At the B2GP-PLYP-D3(BJ)//ωB97X-D3(BJ) level, the gas-phase ion-pair formation e⁻ + Ta(NtBu)(NH2)2 → Ta(NtBu)(NH2)⁺ + NH2⁻ + e⁻ (remark: not checked against measurements) shows a thermochemical threshold energy at 0 K of 10.04 eV.
At the PBE0-D3(BJ)//ωB97X-D3(BJ) level, the dissociation of an isolated MoHCl$_2$ molecule into MoCl$_2$ and H⁻ upon capture of a free electron (remark: not checked against measurements) shows a thermochemical threshold energy at 0 K of 1.80 eV.
According to r²SCAN-D4//ωB97X-D3(BJ), the gas-phase dissociative electron attachment e⁻ + SiF4(NMe3) → SiF3(NMe3)⁻ (as loosely held pieces) + F (remark: not checked against measurements) has a thermochemical threshold energy at 0 K of 4.98 eV.
At the PBE0-D3(BJ)//ωB97X-D3(BJ) level, the process AlBrI(g) + e⁻ → AlI(g) + Br⁺(g) + 2e⁻ (remark: not checked against measurements) shows a thermochemical threshold energy at 0 K of 14.31 eV.
According to B2GP-PLYP-D3(BJ)//ωB97X-D3(BJ), the gas-phase dissociative ionization e⁻ + CoCp(C2H4) → CoCp + C2H4⁺ + 2 e⁻ (remark: not checked against measurements; spin-contaminated) has a thermochemical threshold energy at 0 K of 11.62 eV.
According to CCSD(T)//ωB97X-D3(BJ), the gas-phase DEA reaction IrH(CO)$_2$ + e⁻ → Ir(CO)$_2$⁻ + H (remark: not checked against measurements) has a thermochemical threshold energy at 0 K of 0.69 eV.
At the ωB97M-V//ωB97X-D3(BJ) level, the gas-phase electron–SiFI₃ collision process yielding the SiI₃⁺ fragment ion, a neutral F atom and 2 free electrons (remark: not checked against measurements) shows a thermochemical threshold energy at 0 K of 13.40 eV.
According to ωB97M-V//ωB97X-D3(BJ), the gas-phase electron–TaOBr collision process yielding the TaO⁺ fragment ion, a neutral Br atom and 2 free electrons (remark: not checked against measurements; a ground state's spin is unsure) has a thermochemical threshold energy at 0 K of 11.61 eV.
According to r²SCAN-D4//ωB97X-D3(BJ), the gas-phase dissociative electron attachment e⁻ + InH2(OiPr) → InH(OiPr)⁻ + H (remark: not checked against measurements) has a thermochemical threshold energy at 0 K of 1.01 eV.
At the B2GP-PLYP-D3(BJ)//ωB97X-D3(BJ) level, the gas-phase electron–ScCl$_3$ collision process yielding the ScCl$_2$⁺ fragment ion, a neutral Cl atom and 2 free electrons (remark: not checked against measurements) shows a thermochemical threshold energy at 0 K of 12.32 eV.
At the r²SCAN-D4//ωB97X-D3(BJ) level, the gas-phase DEA channel C$_2$H$_5$Br + e⁻ → CH$_2$BrCH$_2$⁻ (as loosely bound fragments) + H (parent molecule: bromoethane) (remark: not checked against measurements) shows a thermochemical threshold energy at 0 K of 1.07 eV.
According to PBE0-D3(BJ)//ωB97X-D3(BJ), the gas-phase ion-pair formation e⁻ + tfac → CH3C(O)CHCO⁺ + CF3⁻ + e⁻ (parent molecule: the neutral radical of the trifluoroacetylacetonato ligand) (remark: not checked against measurements) has a thermochemical threshold energy at 0 K of 9.02 eV.